Computed values

Gd3LuGe4O14 in R-3m, #166 / r²SCAN / shear modulus 119 GPa / Young's modulus 302 GPa
ReGaGe in I4mm / r²SCAN / lattice thermal conductivity along a at 300 K by the Boltzmann equation in r2SCAN 16.69 W/(m K) / lattice thermal conductivity along b at 300 K by the Boltzmann equation in r2SCAN 16.69 W/(m K) / lattice thermal conductivity along c at 300 K by the Boltzmann equation in r2SCAN 15.16 W/(m K) / free path beyond which half of the heat is carried at 300 K by the Boltzmann equation in r2SCAN 28.2 nm / mean lattice thermal conductivity with one isotope of each element at 300 K by the Boltzmann equation in r2SCAN 17.30 W/(m K) / share of the heat-carrying phonons' scattering that is by four-phonon collisions at 300 K by the Boltzmann equation in r2SCAN 8.9 %